nitrogen substituting for oxygen in amorphous InGaZnO4 (at an O site originally bonded to In at 2.05 Å, In at 2.06 Å, In at 2.12 Å) was studied in HSE06 (relaxed in HSE06) (remark: a learned potential made the glass; not checked against measurements, and a related check on crystals missed; one site in one model; includes a lasting rearrangement of the glass), where its effective correlation energy U equals 0.53 eV.